formula; space group; functional; heat of formation [eV per atom]
Sn2CaS5; P-1; r²SCAN+rVV10; -0.92
Mn2Zr3Mg; P4/mmm; DFT-r2SCAN; -0.01
MnV2Se4S2; R3m; r²SCAN+rVV10; -0.75
YSb2; Pnma; r²SCAN+rVV10; -0.88
ordered BaTe0.25Se0.75; I4/mmm; r²SCAN+rVV10; -2.30
ScTe3; P21/m; r²SCAN+rVV10; -0.80
Tl3MnIn3Cl8; R-3m; r²SCAN+U+rVV10; -1.11
Ni3PdZn4; R-3m; DFT-r2SCAN; -0.30
AlNi4; Imma; DFT-r2SCAN; -0.26
InHfRu2; P4/mmm; DFT-r2SCAN; -0.49
Al2Ga2ScLa; P-3m1; DFT-r2SCAN; -0.61
SnAlGaTa5; Fmmm; DFT-r2SCAN; -0.23
FeBAs2O6; C2/c; r²SCAN+U+rVV10; -1.62
GaRh5Ca2Ge2; P4/mbm; DFT-r2SCAN; -0.69
RhNi14V; Amm2; DFT-r2SCAN; -0.02
MnTlBr6; C2/m; r²SCAN+U+rVV10; -0.66